When Se segregated at the Σ5 (310)[001] symmetric tilt grain boundary in fcc Cu (one solute per 0.81 nm² of boundary area) is calculated with r²SCAN (remark: not checked against measurements), the solute energy at the most stable free-surface site on either side of the fracture, relative to substitutional solution in bulk Cu (negative = segregates) is -2.88 eV.